First-principles data

hydroxylated rutile SnO2 (110) surface with terminal and bridging OH densities of 4.7 and 4.7 nm⁻² respectively, reaction O-SnBr3* + H2O → O-SnBr2(OH)* + HBr (co-reactant's ligand exchange; following O-H* + SnBr4 → O-SnBr3* + HBr; the grafted Sn is bonded to one O and one OH of the surface), 1.29 nm² supercell by transition-state theory on HSE06-D3(BJ)//r²SCAN+rVV10 (remark: r2SCAN+rVV10 missed its lab check on barriers; sensitive to the slab's thickness; the products lie above the transition state) → log10(rate/s⁻¹) per free site from the gas at 1 Torr, 100 °C -2.5, log10(rate/s⁻¹) per free site from the gas at 1 Torr, 200 °C -1.6, log10(rate/s⁻¹) per free site from the gas at 1 Torr, 300 °C -1.1, log10(rate/s⁻¹) per free site from the gas at 1 Torr, 400 °C -0.6, base-10 logarithm of the rate constant (s⁻¹) at 100 °C, with the adsorbed state as the initial state 0.1, base-10 logarithm of the rate constant (s⁻¹) at 200 °C, with the adsorbed state as the initial state 2.7
Si(111), with one Cl on each top Si atom, etch step (*Si)3SiCl + H(g) → (*Si)2SiHCl + *Si• (H• breaking the Si-Si back bond), 1.15 nm² cell by transition-state theory on RPBE//r²SCAN+rVV10 (remark: r2SCAN+rVV10 missed its lab check on barriers; semilocal DFT tends to lower or remove radicals' barriers; the saddle may be that of another motion) → log10(rate/s⁻¹) per free site, from the gas at 1 Torr and 25 °C -3.7, log10(rate/s⁻¹) per free site, from the gas at 1 Torr and 250 °C 0.0, log10(rate/s⁻¹) per free site, from the gas at 1 Torr and 600 °C 2.1
otherwise adsorbate-free GaN(10-10) slab with an applied in-plane strain of +1.5%, reaction NH3(g) + CH3* → NH2* + CH4(g) (exchange with a surface group; the molecule's H atom bonds to the surface group's C atom, and the rest of the molecule stays on the surface) at a surface Ga atom, H* on an N next to the site, 1.35 nm² cell by transition-state theory on r²SCAN+rVV10 (remark: not checked against measurements) → log10(rate/s⁻¹) per free site from the gas at 1 Torr, 700 °C 2.2, log10(rate/s⁻¹) per free site from the gas at 1 Torr, 900 °C 2.2, log10(rate/s⁻¹) per free site from the gas at 1 Torr, 1100 °C 2.2, base-10 logarithm of the rate constant (s⁻¹) at 700 °C, with the adsorbed state as the initial state 5.5, base-10 logarithm of the rate constant (s⁻¹) at 900 °C, with the adsorbed state as the initial state 6.8, base-10 logarithm of the rate constant (s⁻¹) at 1100 °C, with the adsorbed state as the initial state 7.7
mono-H-terminated Ge(111), one H per top-layer Ge, etch step (*Ge)3GeCl + H2O(g) → (*Ge)2GeCl(OH) + *GeH (H2O breaking the Ge-Ge back bond), 1.25 nm² supercell by transition-state theory on RPBE//r²SCAN+rVV10 (remark: r2SCAN+rVV10 missed its lab check on barriers) → log10(rate/s⁻¹) per free site, from the gas at 1 Torr and 25 °C -38.1, log10(rate/s⁻¹) per free site, from the gas at 1 Torr and 250 °C -20.8, log10(rate/s⁻¹) per free site, from the gas at 1 Torr and 600 °C -11.5